First-principles data

At the HSE06 on r2SCAN geometries level, an O atom (bonded to 1 In, 1 Ga and 2 Zn; 3.81 Å from the defect) at interstitial H (charge -1; as a hydroxyl; nearest metals Zn at 2.5 Å, Ga at 2.6 Å, Ga at 2.6 Å, Zn at 2.7 Å and In at 3.0 Å) in am-InGaZnO$_4$ (remark: such values missed their lab check; a learned potential made the glass; it may ionize in a larger cell; metals trap two of the electrons, and in HSE06 such forms are almost never as stable as charge +1; includes a lasting rearrangement of the glass) shows a quadrupole coupling C_Q of ¹⁷O of 2.79 MHz.